r²SCAN+rVV10 gives FrYZnTe₃ in Cmcm an average Fr Bader charge of 0.79 e, an average Y Bader charge of 1.87 e, an average Zn Bader charge of 0.53 e and an average Te Bader charge of -1.07 e. r²SCAN+rVV10 predicts that Na₂Ga₂Te₃Se in C2 has an average Na Bader charge of 0.85 e, an average Ga Bader charge of 0.83 e, an average Te Bader charge of -0.79 e and an average Se Bader charge of -0.98 e. r²SCAN+rVV10 predicts that La₆Os₂PtBr₃ in C2/m has an average La Bader charge of 1.39 e, an average Os Bader charge of -2.00 e, an average Pt Bader charge of -1.79 e and an average Br Bader charge of -0.85 e. r2SCAN predicts that La6Ge2Si in Immm has an average La Bader charge of 0.85 e, an average Ge Bader charge of -1.52 e and an average Si Bader charge of -2.08 e.